At the DFT-HSE06 level, a neutral Al-on-Au antisite (next to 2 Al and 10 Au) in Au5Al (P-62m) (36-atom cell) shows a mean density of states in a window of roughly ±0.4 eV centred on E_F of 0.250 states/eV per atom.
According to PBEsol+DMFT, the Cr-Pt-Pd-Ni compound CrPtPdNi (F222) has a maximum dynamically screened moment of a d shell in the paramagnetic state of 3.177 μB and a largest instantaneous d-electron local moment of 3.520 μB.
According to WC, Ba2La2Zr3TiN10 (I4mm) has a mean density of states in a window of roughly ±0.4 eV centred on E_F of 0.554 states/eV per atom.
According to vdW-DF-cx, the La-Ir-Ni-Zn compound La3IrNi2Zn3 (P-62m) has a mean density of states in a window of roughly ±0.2 eV centred on E_F of 0.660 states/eV per atom.